Simulation summary

r2SCAN+rVV10 predicts that Cs2ZrSe3 (Cmcm) has a 5p orbital population per Cs atom (occupied states) of 6.0, a barycentre of the filled part of the Cs 5p band referenced to the valence band edge Ev of -8.23 eV, a 4d orbital population per Zr atom (occupied states) of 2.7, a 4p orbital population per Se atom (occupied states) of 4.9 and a barycentre of the filled part of the Se 4p band referenced to the valence band edge Ev of -1.63 eV.
r2SCAN meta-GGA predicts that trigonal GaCdNaF6 (P-31c) has a 4d orbital population per Cd atom (occupied states) of 10, a barycentre of the filled part of the Cd 4d band referenced to the valence band edge Ev of -4.30 eV, a 4s orbital population per Ga atom (occupied states) of 0.4, a barycentre of the filled part of the Ga 4s band referenced to the valence band edge Ev of -4.85 eV, a 4p orbital population per Ga atom (occupied states) of 0.5 and a barycentre of the filled part of the Ga 4p band referenced to the valence band edge Ev of -2.65 eV.
r2SCAN+rVV10 gives monoclinic C4H6DyFO6 (C2/m) a 5d orbital population per Dy atom (occupied states) of 1.1, a barycentre of the filled part of the Dy 5d band referenced to the valence band edge Ev of -3.62 eV, a 1s orbital population per H atom (occupied states) of 0.6, a barycentre of the filled part of the H 1s band referenced to the valence band edge Ev of -5.20 eV, a 2p orbital population per C atom (occupied states) of 2.3 and a barycentre of the filled part of the C 2p band referenced to the valence band edge Ev of -5.23 eV.
r2SCAN+rVV10 gives tetragonal EuRbBr3 (I4/mcm) a 4p orbital population per Rb atom (occupied states) of 6.0, a barycentre of the filled part of the Rb 4p band referenced to the valence band edge Ev of -13.00 eV, a 5d orbital population per Eu atom (occupied states) of 1.3, a 4f orbital population per Eu atom (occupied states) of 7.0, a barycentre of the filled part of the Eu 4f band referenced to the valence band edge Ev of -0.11 eV and a 4p orbital population per Br atom (occupied states) of 5.5.
r2SCAN meta-GGA predicts that orthorhombic Ba5B3O9F (Pnma) has a 5p orbital population per Ba atom (occupied states) of 5.9, a barycentre of the filled part of the Ba 5p band referenced to the valence band edge Ev of -10.71 eV, a 2p orbital population per B atom (occupied states) of 1.1, a barycentre of the filled part of the B 2p band referenced to the valence band edge Ev of -3.76 eV, a 2p orbital population per O atom (occupied states) of 5.2 and a barycentre of the filled part of the O 2p band referenced to the valence band edge Ev of -2.22 eV.
r2SCAN meta-GGA gives orthorhombic Al19Ni5Gd3 (Cmcm) a 3p orbital population per Al atom (occupied states) of 2.2 and an EF-referenced center of mass of the occupied Al 3p partial DOS of -3.88 eV.
r2SCAN+rVV10 gives rhombohedral SbS24I3 (R3m) a 5s orbital population per Sb atom (occupied states) of 1.9, a barycentre of the filled part of the Sb 5s band referenced to the valence band edge Ev of -8.37 eV, a 5p orbital population per Sb atom (occupied states) of 2.5, a 3p orbital population per S atom (occupied states) of 4.1, a 5p orbital population per I atom (occupied states) of 5.2 and a barycentre of the filled part of the I 5p band referenced to the valence band edge Ev of -1.60 eV.
r2SCAN+rVV10 predicts that monoclinic C10H17N5O5 (P21) has a 2p orbital population per N atom (occupied states) of 3.7 and a barycentre of the filled part of the N 2p band referenced to the valence band edge Ev of -5.83 eV.
r2SCAN+U+rVV10 gives CsMnBr2Cl (P4/mmm) a 3p orbital population per Cl atom (occupied states) of 5.7 and a barycentre of the filled part of the Cl 3p band referenced to the valence band edge Ev of -1.81 eV.
r2SCAN meta-GGA gives La5Co2Cu5 (C2/m) a 5d orbital population per La atom (occupied states) of 2.4, an EF-referenced center of mass of the occupied La 5d partial DOS of -1.93 eV, a 4f orbital population per La atom (occupied states) of 0.2, an EF-referenced center of mass of the occupied La 4f partial DOS of -1.61 eV, a 3d orbital population per Co atom (occupied states) of 7.9 and an EF-referenced center of mass of the occupied Co 3d partial DOS of -1.62 eV.
r2SCAN meta-GGA gives alpha-LaI3O9 a 2p orbital population per O atom (occupied states) of 4.9 and a barycentre of the filled part of the O 2p band referenced to the valence band edge Ev of -2.26 eV.
r2SCAN meta-GGA gives monoclinic Al2Ag4Y3 (C2/m) a 4d orbital population per Y atom (occupied states) of 2.0, an EF-referenced center of mass of the occupied Y 4d partial DOS of -2.06 eV, a 4d orbital population per Ag atom (occupied states) of 9.7, an EF-referenced center of mass of the occupied Ag 4d partial DOS of -5.25 eV, a 3p orbital population per Al atom (occupied states) of 2.7 and an EF-referenced center of mass of the occupied Al 3p partial DOS of -2.13 eV.